PET-OMAD-S (machine-learned potential) gives InGaAl2Sb4 [P-4m2, #115] a bulk modulus B of 47 GPa. AM05 gives Ti2Cr [Cmcm] (at 8 GPa) a density of states N(E) averaged over approximately E_F ± 0.2 eV of 1.375 states/eV per atom. hybrid DFT (HSE06) predicts that InSbSe2 [P4/mmm, #123] has a V/N of 26 Å3/atom. rVV10 gives W2STe3 [P-3m1, #164] a V/N of 24 Å3/atom. revTPSS predicts that Sr3InO [Pm-3m] (-2% biaxial strain in the (001) plane) has a density of states N(E) averaged over approximately E_F ± 0.2 eV of 0.865 states/eV per atom and an avg. in-plane stress (+ = tension) of -1.002 GPa. DFT (PBEsol) gives WTaSi2 [P-6m2] a (ρλ)_avg over directions of 12.01 10⁻¹⁶ Ω m², a product of resistivity and electron mean free path in the ab plane of 10.45 10⁻¹⁶ Ω m², an out-of-plane (c-axis) ρλ product of 17.11 10⁻¹⁶ Ω m² and a ν_H of 0.376. HISS gives CuHg2InSe4 [I-4, #82] ((001) plane strained biaxially by -0.5%) a computed band gap E_g of 0.7 eV. PBE0 gives Na2Ge2O5 [C2/m, #12] (at the lattice parameters of Na2Ti2O5) a computed band gap E_g of 3.2 eV. PET-OMat-S (machine-learned potential) predicts that LaLiSTe [R-3m] (remark: without LO-TO splitting) has a highest optical phonon frequency at Γ of 301 cm⁻¹. DFT (r2SCAN) predicts that ZnHgS2 [P-4m2] has a directionally averaged lattice thermal conductivity κ_L at 300 K of 2.554 W/mK, a lattice contribution to the thermal conductivity normal to the c axis at 300 K of 3.087 W/mK, a lattice contribution to the c-axis thermal conductivity at 300 K of 1.489 W/mK and a Tr(κ_L)/3 at 300 K with zero isotopic mass variance of 2.604 W/mK. DFT (r2SCAN) gives BaScAgS2Se [Cmcm, #63] (under 3 GPa pressure) a computed band gap E_g of 1.4 eV. HSE12s gives MgScInSi [Pmmm, #47] a computed band gap E_g of 0.0 eV.